- Al2LiSbTe2(001) [I-4m2, no. 119], atoms: as cut: r2SCAN+rVV10 semilocal ionisation energy 2.73 eV, semilocal electron affinity 1.10 eV
- Zn3Al4O9 [R3m]: hybrid DFT (HSE06) volume 10 Å³/atom
- Zr35TiNi11BiN12 [Pmm2], (001) surface, no spin: DFT (r2SCAN) surface energy 2.0 J/m2
- Ni2SnSb [P-6m2]: DFT (r2SCAN) magnetic moment 0.0 μB/atom
- Ba3Si2O5Br4 [P42_12, no. 90]: DFT (r2SCAN) formation energy -2.9 eV/atom
- Ti2HfN3 [P-3m1, no. 164]: DFT (r2SCAN) magnetic moment 0.0 μB/atom
- Bi12SiO20 [I23], (110) surface, slab: large: the study of adsorption in HSE06+D4 (starting from r2SCAN's structures) adsorption energy of OH by HSE06+D4 1.51 eV
- Sc3Zn3N [Fd-3m], (211) surface: DFT (r2SCAN) surface energy 1.6 J/m2
- SnPb2O6 [P4_2/mnm, no. 136]: DFT (r2SCAN) volume 13 Å³/atom
- YGe [Pnma, no. 62]: DFT (r2SCAN) mean energy of a set of vacancies 1.92 eV
- Sn2Zr [Cmcm, no. 63]: DFT (r2SCAN) formation energy -0.4 eV/atom
- Ti7Al16PdO40 [Pmm2, no. 25]: hybrid DFT (HSE06) computed band gap 3.1 eV
- Pt5Li14B10C10 [R-3m, no. 166]: r2SCAN+D4 formation energy -0.4 eV/atom
- AcTeF [P6_3/mmc, no. 194]: DFT (r2SCAN) formation energy -3.1 eV/atom
- Sc3CsTe4 [P-3m1, no. 164]: DFT (r2SCAN) bulk modulus 42 GPa
- SnNiF4 [P-1, no. 2]: r2SCAN+U formation energy -2.3 eV/atom
- Ge3SiO8 [P-421m]: DFT (r2SCAN) density 5.81 g/cm³, energy above competing phases 49 meV/atom, cohesive energy 5.32 eV/atom
- CuRb5Sb2(10-11) [R-3m, no. 166], atoms: as cut: r2SCAN+rVV10 semilocal ionisation energy 1.77 eV, semilocal electron affinity 0.60 eV
- Ga2Te3 [C222_1, no. 20]: r2SCAN+rVV10 formation energy -0.4 eV/atom [measured: Ga2Te3 (F-43m): formation enthalpy = -193 kJ/mol (298 K, calorimetry)]
- IrAc3C4 [C2/m, no. 12]: r2SCAN+rVV10 density 9.73 g/cm³, energy above competing phases 49 meV/atom, cohesive energy 6.56 eV/atom, states at Fermi level 0.23 per eV per atom
- LiRh3Au4In8 [Pm-3m]: DFT (r2SCAN) volume 18 Å³/atom
- ordered Cs0.5Na0.5Se [P6_3/mmc, no. 194]: r2SCAN+rVV10 computed band gap 0.8 eV
- ordered MgSe0.2S0.8 [R-3m, no. 166]: r2SCAN+rVV10 density 3.02 g/cm³, energy above competing phases 37 meV/atom, cohesive energy 4.03 eV/atom
- PbPt8 [R-3m, no. 166]: DFT (r2SCAN) shear modulus 36 GPa, Young's modulus 103 GPa